First-principles data

formula	system	theory	remark	abs(ΔE) between the two domains [eV]
yttrium substituted on the hafnium site at the 180° domain wall on (010) in ferroelectric Pca2_1 Hf0.5Zr0.5O2	with the tetragonal pattern kept and the polar layers in register, cations ordered in planes that alternate along c, at -2% biaxial strain across the polar axis, charge -1, defect at (0, 0, 0) of the non-polar parent's cell, one defect per 53 Å² of wall	r2SCAN on r2SCAN+rVV10 geometries	not checked against measurements; the periodic cell distorts the wall's potential step; uncorrected for its images' field, which can attract the wall	0.014
Al_Zr–V_O pair at the 180° domain wall lying in the (010) plane of the polar o-phase (Pca2₁) of ZrO2	same sign of tetragonal distortion in both domains, no polar-layer offset, defect of charge +1 at fractional coordinates (0, 0, 0) and (-0.25, -0.25, 0.25) of the paraelectric parent, 3-coordinated oxygen site, wall area 54 Å² per defect	LDA on r2SCAN+rVV10 geometries	not checked against measurements; uncorrected for its images' field, which can attract the wall	0.110
Al_Hf–V_O pair at the 180° domain wall lying in the (100) plane of the polar o-phase (Pca2₁) of HfO2	with the tetragonal pattern reversed and the polar layers in register, charge +1, defect at (0, 0, 0) and (0.25, -0.25, 0.25) of the non-polar parent's cell, 3-fold O site, one defect per 51 Å² of wall	r2SCAN+rVV10	not checked against measurements; the defect changes its form as the wall passes; uncorrected for its images' field, which can attract the wall	0.018
Y in place of Hf paired with a vacancy of O at the 180° domain wall on (010) in polar orthorhombic (Pca21) HfO2	with the tetragonal pattern kept and the polar layers in register, charge +1, defect at (0, 0, 0) and (0.25, -0.25, -0.25) of the non-polar parent's cell, 3-fold O site, one defect per 53 Å² of wall	LDA on r2SCAN+rVV10 geometries	not checked against measurements; uncorrected for its images' field, which can attract the wall; the defect changes its form as the wall passes	0.100
La_Hf–V_O pair at the 180° domain wall lying in the (010) plane of the polar o-phase (Pca2₁) of HfO2	sign change of the tetragonal order parameter at a locally Pbca wall, polar sheets in register, charge +1 defect at (x, y, z) = (0, 0, 0) and (-0.25, -0.25, -0.25) of the nonpolar parent cell, 3-fold O site, one such defect every 53 Å² of wall	r2SCAN+rVV10	not checked against measurements; the defect changes its form as the wall passes; uncorrected for its images' field, which can attract the wall	1.281
a vacancy of O at the 180° domain wall on (100) in polar orthorhombic (Pca21) Hf0.5Zr0.5O2	with the tetragonal pattern kept and the polar layers in register, cations ordered in planes that alternate along c, charge +2, defect at (0.25, 0.25, 0.25) of the non-polar parent's cell, 4-fold O site, one defect per 51 Å² of wall	LDA on r2SCAN+rVV10 geometries	not checked against measurements; the periodic cell distorts the wall's potential step; uncorrected for its images' field, which can attract the wall	0.070
N in place of O at the head-to-tail 90° domain wall on (011) in polar orthorhombic (Pca21) HfO2	a twin that exchanges b and c, by the operation (a,c,b), charge -1, defect at (0.25, 0.75, 0.25) of the non-polar parent's cell, O site 3-fold in one domain and 4-fold in the other, one defect per 74 Å² of wall	LDA on r2SCAN+rVV10 geometries	not checked against measurements; the periodic cell distorts the wall's potential step; uncorrected for its images' field, which can attract the wall	0.373
Al in place of Hf paired with a vacancy of O at the 180° domain wall on (010) in polar orthorhombic (Pca21) Hf0.5Zr0.5O2	with the tetragonal pattern reversed and the polar layers in register, which is locally Pbca, cations ordered in planes that alternate along c, charge +1, defect at (0, 0, 0) and (-0.25, -0.25, -0.25) of the non-polar parent's cell, 3-fold O site, one defect per 53 Å² of wall	LDA on r2SCAN+rVV10 geometries	not checked against measurements; the defect partly reverses its neighbours; the defect changes its form as the wall passes; the defect's form is only metastable; uncorrected for its images' field, which can attract the wall	0.292
missing O atom at the (010) 180° domain wall of ferroelectric orthorhombic HfO2 (space group Pca2₁)	tetragonal mode in phase across the wall, in-register polar layers, +2 charge state, defect position (0.25, 0.75, 0.25) in nonpolar parent cell units, O site of coordination number 3, one defect every 53 Å² of wall	PBEsol on r2SCAN+rVV10 geometries	not checked against measurements; uncorrected for its images' field, which can attract the wall	0.020
lanthanum on the hafnium sublattice at the 90-degree head-to-tail (011) domain wall in Pca21-phase Hf0.5Zr0.5O2	a twin that exchanges b and c, by the operation (a,c,b), cations ordered in planes that alternate along a, charge -1, defect at (0, 0, 0) of the non-polar parent's cell, one defect per 75 Å² of wall	LDA on r2SCAN+rVV10 geometries	not checked against measurements; the periodic cell distorts the wall's potential step; uncorrected for its images' field, which can attract the wall	0.001